First-principles data

We ran PBEsol on HSE06 geometries on Bi on Si's site next to Pt on Si's site in diamond cubic Si in Fd-3m (charge 0, spin 1/2, about Cs symmetry, nucleus: Pt with 3 Si at 2.31 to 2.33 Å and 1 Bi at 2.65 Å, part of the defect and with the most spin) (remark: transition-metal guests' couplings missed their lab check; the ground state is unsure; the orbital term is left out, and may be large) and found that its ¹⁹⁵Pt dipolar hyperfine constant A_dip (A∥ = A_iso + 2A_dip) is 95.3 MHz.
We ran HSE06 on Cl-doped amorphous Ga-Zn-O (one Cl_O, Ga:Zn = 5:1) (at an O site with original Ga–O bond lengths of 1.86, 1.86 and 1.95 Å, EF at the CBM, referenced to ½Cl2 and ½O2) (remark: a learned potential made the glass; not checked against measurements; one site in one model; the ion has left its site, so it's more like an interstitial near a neutral vacancy) and found that its E_form, charge state -1 is 2.00 eV.
We ran HSE06 on the H_{i}–Ge_{Si} complex in low quartz (silicon(IV) oxide) (minimum-energy configuration at every charge state) (remark: not checked against measurements) and found that its algebraically smallest eigenvalue of Pij, the elastic dipole tensor, in the +1 charge state with EF at the valence-band edge (positive if the crystal expands) is -1.5 eV, its intermediate principal value of the elastic dipole tensor (positive = expansive) for charge state +1, Fermi level at the VBM is 0.5 eV and its largest principal value of the elastic dipole tensor in charge state +1 with the Fermi level at the VBM (positive for lattice expansion) is 1.3 eV.
We ran r²SCAN+rVV10//rev-vdW-DF2 on N2H4* dissociation to NH2NH* and H* on Rh(111) with 1.9 preadsorbed methylcyclopentadienyl groups per nm² (supercell area of 1.57 nm²) (remark: the same calculation in rev-vdW-DF2 missed its lab check on clean surfaces' barriers; any barrier to entering the layer is left out; the slab's lower magnetic state isn't used) and found that its saddle-point energy with respect to the gaseous reactant is -0.56 eV.
When the reaction Si-O + HCl → Si-Cl + H-O of one molecule with one Si-O bond in amorphous SiO_x network with stoichiometry x = 1.75 (represented by Si40O70) (at one 1.65 Å bond picked for a low transition state, with the attacked Si bonded to 3 O and 1 Si, and the leaving O to 2 Si at an angle of 135° to the bond, at the transition state) is calculated with r²SCAN+rVV10 (remark: the glass is a bond-switching model), the distance of the departing oxygen atom from the attacked silicon atom is 2.18 angstrom, the distance of the molecule's chlorine atom from the attacked silicon atom is 2.26 angstrom, the distance between the Cl of the molecule and the transferred H is 2.19 angstrom and the O(leaving)–H(transferred) distance is 0.98 angstrom.
When the H_{i}–Ge_{Y} complex in cubic yttrium sesquioxide (charge -1, spin 1/2, on the Y site with 6 O at a mean 2.28 Å, about C1 symmetry, nucleus: Ge with 2 O at 1.92 to 1.93 Å, part of the defect and with the most spin) is calculated with r²SCAN on HSE06 geometries (remark: this charge is never the stable one; the isotropic part lacks core polarization), the a_iso(⁷³Ge) is 36.7 MHz and the uniaxial part (A∥ − A_iso)/2 of the Ge-73 hyperfine tensor is -30.9 MHz.
When one impact of a neutral 50 eV Ar atom on fluorinated monoclinic HfO2(-111) with 18.3 F per nm², after 4.6 exchanges per nm² of O for 2 F (θ = 0° from the surface normal, impact parameter b = 0.85 Å (F, depth 2.1 Å) and 1.61 Å (Hf, depth 2.9 Å), T_slab = 0 K, depth = 0 at the topmost host atom, negative above) is calculated with r²SCAN molecular dynamics (remark: one trajectory, not a mean), the kinetic energy of the target slab 315.8 fs into the simulation is 15.44 eV and the kinetic energy of the target slab 399.8 fs into the simulation is 13.30 eV.
We ran TASK on a dangling bond of N3≡Si• type near the GaN(1-100)/Si3N4 interface (5.0 angstroms inside the Si3N4 (amorphous) from interface 2) (remark: one site in one model; one charge is only metastable; the same calculation in HSE06 missed its lab check) and found that its energy of the +1/0 transition level relative to the valence-band edge of GaN is 3.21 eV, its energy of the +1/-1 transition level relative to the valence-band edge of GaN is 3.37 eV and its energy of the 0/-1 transition level relative to the valence-band edge of GaN is 3.53 eV.
When Hf-site V in amorphous Hf41Si11N48 (sample mean, one value per site) is calculated with r2SCAN (remark: a learned potential made the glass), the q_Bader(V) is 1.34 e, the volume of the Bader basin of V is 10.9 Å³, the magnetic moment of the vanadium atom, m(V) is 1.90 Bohr magnetons and the separation of the vanadium atom from its closest neighbor is 2.06 angstrom.
When a single Al adatom on monolayer h-BN under 1.5% of biaxial tension is calculated with r²SCAN+rVV10, the shortest distance to an B atom at the transition state of the lowest-barrier hop is 2.99 angstrom, the transition-state height above the clean surface's topmost atom, for the lowest-barrier hop is 2.89 angstrom, the Bader charge at the saddle point for the most favorable hop is 0.07 e and the unsigned Hirshfeld spin moment of the adatom in the transition state for the easiest hop is 0.81 Bohr magnetons.
When a single Ni adatom at a B step (with a triangular microfacet) of Au(111) is calculated with transition-state theory on RPBE with r²SCAN+rVV10's prefactor (remark: the same calculation in r2SCAN+rVV10 missed its lab check on barriers; the adatom is metastable, as it's lower once it enters or rearranges the surface), the terrace site-to-site jump frequency per path at 25 °C is 1.8e+10 s⁻¹ and the terrace site-to-site jump frequency per path at 100 °C is 4.4e+10 s⁻¹.
We ran DD-PBE0 on HSE06 geometries on the S_{P}–O_{P} complex in gallium monophosphide (charge +1, spin 1/2, about Cs symmetry, nucleus: P with 4 Ga at 2.36 to 2.37 Å, 9.81 Å from the atom with the most spin) (remark: this charge is never the stable one; the isotropic part lacks core polarization) and found that its isotropic ³¹P hyperfine coupling constant is 7.57 MHz and its ³¹P anisotropic hyperfine coupling constant b (A∥ = a + 2b) is 1.36 MHz.
We ran HSE06 on r²SCAN geometries on a Zn atom (bonded to 4 O; 3.91 Å from the defect) at an O vacancy holding two H (charge +2; as one H on metal and a hydroxyl; the missing O was bonded to 4 Zn; nearest metals Zn at 1.7 Å, Zn at 2.0 Å, Zn at 2.2 Å, Zn at 2.6 Å and In at 3.1 Å) in amorphous In-Zn oxide (In:Zn = 1:5) (remark: such values missed their lab check; a learned potential made the glass; includes a lasting rearrangement of the glass) and found that its ⁶⁷Zn NQCC (C_Q) is -13.9 MHz.
We ran HISS on In on Al's site near the interface of amorphous Al2O3 on amorphous InGaZnO4 (4.5 Å into the amorphous Al2O3 from interface 2, at a site bonded to 5 O) (remark: one site in one model; shallow levels aren't counted) and found that its stable charge state across the a-InGaZnO4 band gap is 0.00 e.
When the product complex of the gas-phase ligand exchange NbH2F3 + AlH3 → NbH3F2 + AlH2F (singlet) is calculated with ωB97X-D3(BJ), the d(Nb–F) for the bond broken by the reaction is 2.21 angstrom, the niobium-fluorine bond order from Mayer analysis for the bond that the reaction breaks is 0.26, the d(Al–H) for the bond broken by the reaction is 4.44 angstrom, the aluminum-hydrogen bond order from Mayer analysis for the bond that the reaction breaks is 0.00, the r_Nb–H (bond formed during the reaction) is 1.71 angstrom and the bond order (Mayer) of the Nb–H bond formed on going from reactants to products is 0.93.
When the aqueous cleavage of the Si-O bond of Si(OH)2-O in the ring Si(OH)2O(SiH2O)2 (a cluster model of strained SiO2) by F⁻ with NH4⁺ (microsolvated by 3 additional H2O, c(preassociated etchant) = 1 mol/L, associative path) is calculated with ωB97M-V/SMD//B3LYP-D4 (remark: this method missed its lab check; the change with temperature is unreliable), the effective activation Gibbs energy at 80 °C (maximum rise above the lowest preceding minimum, reactants included) is 57.7 kJ/mol and the log10 k (Eyring, per bond, k in s⁻¹, 80 °C, 1 M preassociated etchant) is 4.3.
When one N2 molecule in amorphous SiO_x network with stoichiometry x = 1.5 (represented by Si44O66) (at one cell's bottleneck, in a ring of 6 Si and 6 O atoms, centred 2.18 Å from the nearest atom of the undisturbed glass, closest contact N to O 2.58 Å) is calculated with r²SCAN+rVV10 (remark: the glass is a bond-switching model), the length of the diffusive jump over the energy barrier is 6.3 angstrom, the maximum displacement of any glass atom between the initial and final states of the hop is 0.1 angstrom, the single-hop migration barrier from the shallower site (coarser settings) is 1.04 eV and the saddle-point energy of that single hop relative to its lower-energy endpoint (lower-precision settings) is 1.19 eV.
We ran optB88-vdW//rev-vdW-DF2 on Al(CH3)2Cl on the Al/Rh-terminated (110) surface of RhAl at an initial CH3 coverage of 7.9 nm⁻² (supercell area of 1.01 nm²) (remark: the same calculation in rev-vdW-DF2 missed its lab check on clean surfaces; it binds differently on the clean surface) and found that its adsorption energy difference from the bare surface (positive if weaker) is 0.86 eV.
When oxygen interstitial near the heterointerface of an amorphous Al2O3 film on amorphous In3GaZn2O8 (interface 2, 2.9 Å into a-Al2O3, bonds to 2 Al + 1 In (q = +2) and to 2 Al + 1 Zn (q = -2)) is calculated with HISS (remark: one site in one model; includes a wider rearrangement of the stack; the defect moves or rebonds away from this site; not converged with the cell's size; its depth differs with its charge; the same calculation in HSE06 missed its lab check), the effective U for charge state -1 is -1.35 eV.
When the reaction 2 Ni(CH2CHCH2)Cp(g) + 2 SiH3Cl(g) → Ni2Si(s) + 2 CpH(g) + 2 CH3CHCH2(g) + SiCl2(g) + H2(g) is calculated with optB88-vdW//rev-vdW-DF2 (remark: this method missed its lab check, putting depositions too far uphill), the reaction energy (electronic) is -2.32 eV, the reaction Gibbs energy at 200 °C with all gaseous species at partial pressures of 1 bar is -3.63 eV, the reaction Gibbs energy at 300 °C with all gaseous species at partial pressures of 1 bar is -3.94 eV and the reaction Gibbs energy at 400 °C with all gaseous species at partial pressures of 1 bar is -4.24 eV.
When Y on Zr's site next to a vacancy of O in HfZrO4 in Pc (an ordered alloy, in its lowest form at each charge) is calculated with DD-r²SCAN (remark: not checked against measurements), the relaxation volume for q = +1, EF at the VBM is 4.7 Å³, the Ω_rel for q = +1 with EF at the conduction-band minimum is 6.8 Å³, the sensitivity of the defect formation energy to biaxial tensile strain in the (001) plane, charge state +1, electron chemical potential at the VBM is -45 meV/% and the formation energy strain slope, uniaxial tension ∥ [100], q = +1, EF − E_VBM = 0 is -28 meV/%.
We ran harmonic transition-state theory on optB88-vdW//rev-vdW-DF2 on the reaction Ru(PhEt)(chd)* → Ru(cyclo[CH2CHCHCHCHCH])(PhEt)* + H* on Ru(10-15) precovered with 1.2 PhEt per nm² (1.69 nm² cell, PhEt: ethylbenzene, chd: 1,3-cyclohexadiene) (remark: the same calculation in rev-vdW-DF2 missed its lab check on clean surfaces' barriers; may be too fast, as any rise to the separated fragments isn't counted) and found that its log10 γ (reaction probability per gas-phase collision with the surface, no blocking by the layer, 300 °C) is 0.0.
When Mg_6 cluster on the clean TiC(100) surface (lowest in energy among the heaped or upright isomers) is calculated with r²SCAN+rVV10, the shortest Mg-Mg bond length in the cluster is 2.86 angstrom, the shortest interatomic distance to C in the surface is 2.16 angstrom, the Hirshfeld-partitioned net spin moment on the supported cluster is 0.4 Bohr magnetons and the E_adh, frozen free-cluster reference (positive = bound) is 7.45 eV.
We ran HISS + transition-state theory with a kT/h prefactor on V_O defect in the interface region of a-SiO2 on a-InGaZnO4 (0.8 Å into the amorphous InGaZnO4 from interface 1, total charge +2, reaction: among the atoms of H in the O vacancy + H on a nearby anion, a step that breaks Zn-O, Zn-O, O-H and Si-H and forms Ga-O, Zn-O, Zn-O, O-H and Si-H) (remark: one path at one site in one model; a more direct path may be much lower; may include a change elsewhere in the stack; only one step of a longer route, starting from an intermediate; the reactants have a lower arrangement; not checked against measurements) and found that its log10 of the ZPE-corrected forward rate constant in s⁻¹ at 125 °C is -0.1 and its log10 of the ZPE-corrected forward rate constant in s⁻¹ at 400 °C is 5.4.
We ran HSE06 on r²SCAN+rVV10 geometries on γ-InSe (R3m) with Br on 3.12% of the Se sites (5.3×10²⁰ cm⁻³) (bulk layered crystal, periodic array of neutral dopants, site beside 3 In (in its layer's upper half, along z), at the undoped r2SCAN+rVV10 lattice, site symmetry 3m, no spin-orbit coupling) (remark: not checked against measurements; another form is close in energy, and other methods may prefer it) and found that its cell volume times rms matrix element of the dopant potential between conduction states separated by 0.94 Å⁻¹ and lying 0.76 eV from the band edge is 80 eV Å³.
When the N_{i}–Si_{Al} complex in aluminium nitride (charge -1, spin 1/2, about C1 symmetry, nucleus: Al with 4 N at 1.86 to 1.90 Å, 4.98 Å from the atom with the most spin) is calculated with PBEsol on HSE06 geometries (remark: this charge is never the stable one), the ²⁷Al nuclear quadrupole coupling constant (NQCC) is 2.65 MHz and the net spin within the atom's Voronoi cell is 0.008 electrons.
We ran HSE06-D3(BJ)//r²SCAN+rVV10 on the reaction Si(SiH3)4(g) + H* → Si(SiH3)3* + SiH4(g) (exchange with a surface group; the two bonds swap partners) at a surface Ge atom next to Ge on H-covered Si(001)-2×1 (2.36 nm² cell) (remark: not checked against measurements) and found that its ΔE_rxn from the separated reactants to the separated products is -0.94 eV.
We ran HSE06 on an O dangling bond (backed by one Si) with F in place of the O near the interface of SiO2 on Si0.75Ge0.25(001) strained to Si (5.4 Å into the amorphous SiO2 from interface 1) (remark: one site in one model; shallow levels aren't counted) and found that its q (E_VBM ≤ EF ≤ E_CBM, Si0.75Ge0.25) is 0.00 e.
When (001)-oriented polar orthorhombic Hf0.5Zr0.5O2 (space group Pca2_1) between short-circuited titanium-terminated TiN(111) electrodes (8 cation planes thick, ordered alloy, rock-salt TiN strained to fit the film, abrupt single-domain model, polarization counted from cubic fluorite, with 1/2 F added for each outermost cation at its top interface, at the top electrode) is calculated with TASK on r²SCAN+rVV10 geometries (remark: the same calculation in r2SCAN+rVV10 missed its lab check; sensitive to spin; includes any change in the interface's bonding), the n-type SBH difference between polarization states (away from minus toward the electrode) is -0.18 eV.
When an O atom (bonded to 2 In and 1 Ga; 2.71 Å from the defect) at an O vacancy holding two H (charge 0; as two H on metals; the missing O was bonded to 1 In and 2 Ga; nearest metals In at 1.9 Å, Ga at 2.0 Å, Ga at 2.5 Å, Ga at 3.2 Å and Ga at 3.6 Å) in amorphous indium gallium zinc oxide with an atomic ratio of In:Ga:Zn = 2:3:1 is calculated with r2SCAN (remark: not checked against measurements; a learned potential made the glass; includes a lasting rearrangement of the glass; with the core hole its sign may differ), the initial-state contribution to the O 1s binding energy shift from the average over O atoms in the defect-free film is 0.03 eV and the defect-induced initial-state shift in the O 1s binding energy of the same atom is -0.04 eV.
We ran HSE06 on r²SCAN+rVV10 geometries on tetragonal (P42/nmc) HfO2 co-doped with 3.12 at.% Si and 3.12 at.% Ce (cation basis) (fully relaxed, single Hf30SiCeO64 SQS) (remark: not checked against measurements; the tetragonal cell is distorted, and is tetragonal only on average) and found that its shift of the highest occupied level from its position in the polar Pca2_1 phase, using anion alignment is -0.10 eV and its lowest unoccupied level relative to that of the polar Pca21 phase, aligned at the anions is 0.00 eV.
We ran PBEsol on diffusion of the pair of substitutional Pd and a vacancy on Ni sites in bulk CsCl-type NiAl (remark: not checked against measurements) and found that its Em is 2.59 eV.